Calculated properties

r2SCAN on r2SCAN+rVV10 geometries run on fluorosilicate glass (SiOF) with 7% F (modelled as Si36F8O68), reaction Si-F + HBr → Si-Br + HF of one molecule with one Si-F bond, mean over 3 typical bonds (remark: barely checked against measurements; the glass is a bond-switching model; probably about 0.2 eV too low, to judge by coupled cluster on molecules) finished: reaction barrier measured from the free molecule and the empty glass = 1.95 eV, barrier to reaction from the molecule's energetically most favourable state beside the bond = 1.97 eV
rev-vdW-DF2//r2SCAN+rVV10 run on Ru(0001) (clean surface), reaction Hf(OiPr)4 → Hf(OiPr)3* + OiPr* (Hf(OiPr)4 = tetraisopropoxohafnium) at a full inhibitor layer of butanethiol (bound by BuSH → C4H9S* + ½ H2; 5.7 per nm²), in-plane cell area 1.57 nm² (remark: not checked against measurements; a surface atom is drawn up, over an unknown barrier; from a constrained structure, not a true saddle; its electronic state is in doubt) finished: transition-state energy relative to the separated reactants = 7.80 eV, activation barrier relative to the adsorbed state = 8.52 eV, ΔE_TS, inhibited minus uninhibited surface, each at its best site = 9.98 eV
r2SCAN+rVV10 run on W(110) (clean surface), reaction MoCl5 → MoCl4* + Cl* at a full inhibitor layer of N,N-dimethylaniline (bound by PhNMe2 → C8H10N* + ½ H2; 2.0 per nm²), less one molecule per cell,, in-plane cell area 1.48 nm² (remark: not checked against measurements) finished: transition-state energy relative to the separated reactants = -6.69 eV, activation barrier relative to the adsorbed state = 0.15 eV, ΔE_TS, inhibited minus uninhibited surface, each at its best site = 0.07 eV, reaction energy with the products still adsorbed, referenced to the separated reactants = -6.73 eV
rev-vdW-DF2//r2SCAN+rVV10 run on Cu(111) (clean surface), reaction HfCpCl3 → Hf(C5H5)Cl2* + Cl* (HfCpCl3 = trichloro(cyclopentadienyl)hafnium) at a full inhibitor layer of butanethiol (bound by BuSH → C4H9S* + ½ H2; 6.1 per nm²), less one molecule per cell,, in-plane cell area 1.48 nm² (remark: not checked against measurements) finished: transition-state energy relative to the separated reactants = 2.35 eV, activation barrier relative to the adsorbed state = 2.85 eV, ΔE_TS, inhibited minus uninhibited surface, each at its best site = 2.93 eV
r2SCAN+rVV10 run on amorphous SiO₂ film surface with an areal OH density of 4.1/nm², reaction O-[C3H9Si]* + Mo(NtBu)2(NMe2)2 → O-Mo(NtBu)2(NMe2)* + [C3H9Si]NMe2 (Mo(NtBu)2(NMe2)2 = bis(tert-butylimido)bis(dimethylamido)molybdenum) at a full inhibitor layer of (dimethylamino)trimethylsilane (bound by SiMe3(NMe2) + H* → SiC3H9* + C2H7N; 2.8 per nm²), less one molecule per cell,, in-plane cell area 1.45 nm² (remark: not checked against measurements; an unconfirmed saddle; one patch of a glass that a learned potential made; the slab has a lower form) finished: transition-state energy relative to the separated reactants = 1.33 eV, activation barrier relative to the adsorbed state = 2.07 eV
rev-vdW-DF2//r2SCAN+rVV10 run on amorphous HfO₂ film surface with an areal OH density of 6.7/nm², reaction [C2H5S]* + Hf(NMe2)4 → NMe2* + [C2H5S]Hf(NMe2)3 (Hf(NMe2)4 = tetrakis(dimethylamido)hafnium) at a full inhibitor layer of ethanethiol (bound by EtSH + OH* → C2H5S* + H2O; 3.3 per nm²), less one molecule per cell,, in-plane cell area 1.19 nm² (remark: not checked against measurements; an unconfirmed saddle; one patch of a glass that a learned potential made) finished: transition-state energy relative to the separated reactants = -0.42 eV, activation barrier relative to the adsorbed state = 0.64 eV
rev-vdW-DF2//r2SCAN+rVV10 run on bare TiN(100), reaction Ru(EtCp)(dmpd) → Ru(EtCp)* + dmpd* (Ru(EtCp)(dmpd) = (2,4-dimethylpentadienyl)(ethylcyclopentadienyl)ruthenium) at a full inhibitor layer of pyridine (bound by pyridine → C5H4N* + ½ H2; 4.5 per nm²), 1.78 nm² cell (remark: not checked against measurements; from a constrained structure, not a true saddle; its electronic state is in doubt) finished: transition-state energy relative to the separated reactants = 8.67 eV, activation barrier relative to the adsorbed state = 9.22 eV, ΔE_TS, inhibited minus uninhibited surface, each at its best site = 8.30 eV
r2SCAN+rVV10 run on TiSi₂O₆ (amorphous), reaction Ti-O + H2O → Ti-OH + H-O of one molecule with one Ti-O bond, reaction at Ti in 5-fold O coordination, cleaving a representative 1.8 Å bond to O that links 1 Si and 1 Ti at an angle of 123° (remark: barely checked against measurements; a learned potential made the glass; probably about 0.2 eV too low, to judge by coupled cluster on molecules; the search is unsure in glasses with a metal; the attacked bond doesn't fully break; a higher saddle may lie on the way) finished: reaction barrier measured from the free molecule and the empty glass = 0.46 eV
optB88-vdW//r2SCAN+rVV10 run on bare Co(0001), reaction [C5H7O2]* + Ru(tmm)(CO)3 → [C5H7O2]Ru(tmm)(CO)2* + CO (Ru(tmm)(CO)3 = tricarbonyl(trimethylenemethane)ruthenium) at a full inhibitor layer of acetylacetone (enol) (bound by Hacac → C5H7O2* + ½ H2; 2.7 per nm²), 1.47 nm² cell (remark: not checked against measurements; an unconfirmed saddle) finished: transition-state energy relative to the separated reactants = 1.32 eV, activation barrier relative to the adsorbed state = 1.95 eV
r2SCAN+rVV10 run on β-Si3N4(0001) with 6.0 OH and 6.0 NH per nm², reaction O-[C3H9Si]* + Ru(EtCp)2 → O-Ru(EtCp)* + [C3H9Si]EtCp (Ru(EtCp)2 = bis(ethylcyclopentadienyl)ruthenium) at a full inhibitor layer of (dimethylamino)trimethylsilane (bound by SiMe3(NMe2) + H* → SiC3H9* + C2H7N; 2.0 per nm²), 1.50 nm² cell (remark: not checked against measurements; from a constrained structure, not a true saddle; the slab has a lower form) finished: transition-state energy relative to the separated reactants = 4.73 eV, activation barrier relative to the adsorbed state = 5.36 eV
r2SCAN+rVV10 run on amorphous TiO₂ film surface with an areal OH density of 4.1/nm², reaction O-H* + MoCl5 → O-MoCl4* + HCl at a full inhibitor layer of acetylacetone (enol) (bound by Hacac + OH* → C5H7O2* + H2O; 2.0 per nm²), less one molecule per cell,, in-plane cell area 1.46 nm² (remark: not checked against measurements; one patch of a glass that a learned potential made) finished: transition-state energy relative to the separated reactants = -0.99 eV, activation barrier relative to the adsorbed state = 0.21 eV, ΔE_TS, inhibited minus uninhibited surface, each at its best site = -0.01 eV, reaction energy with the products still adsorbed, referenced to the separated reactants = -1.28 eV, reaction energy between isolated reactants and isolated products = -0.85 eV
ωB97M-V//r2SCAN+rVV10 run on amorphous Al₂O₃ film surface with an areal OH density of 7.2/nm², reaction Si3H8 → SiH(SiH3)2* + H*, in-plane cell area 1.11 nm² (remark: r2SCAN+rVV10 missed its lab check on barriers; a higher saddle may lie on the way; one patch of a glass that a learned potential made; the slab has a lower form) finished: transition-state energy relative to the separated reactants = 0.67 eV
r2SCAN+rVV10 run on Mo(110) (clean surface), reaction Mo(MeCp)(CO)2(NO) → O* + C8H7MoNO2* (Mo(MeCp)(CO)2(NO) = dicarbonyl(methylcyclopentadienyl)(nitrosyl)molybdenum) at a full inhibitor layer of (dimethylamino)trimethylsilane (bound by SiMe3(NMe2) → SiC5H14N* + ½ H2; 2.0 per nm²), less one molecule per cell,, in-plane cell area 1.54 nm² (remark: not checked against measurements; an unconfirmed saddle) finished: transition-state energy relative to the separated reactants = -6.84 eV, activation barrier relative to the adsorbed state = 0.04 eV, ΔE_TS, inhibited minus uninhibited surface, each at its best site = -0.06 eV
HSE06-D3(BJ)//r2SCAN+rVV10 run on Cu₂O(100) model of the Cu native oxide, with 5.6 bridging OH sites per nm², reaction O-H* + MoCl5 → O-MoCl4* + HCl at a full inhibitor layer of acetylacetone (enol) (bound by Hacac + OH* → C5H7O2* + H2O; 2.8 per nm²), less one molecule per cell,, in-plane cell area 1.43 nm² (remark: not checked against measurements; an unconfirmed saddle; its electronic state is in doubt) finished: transition-state energy relative to the separated reactants = -1.26 eV, activation barrier relative to the adsorbed state = 1.17 eV, ΔE_TS, inhibited minus uninhibited surface, each at its best site = 0.74 eV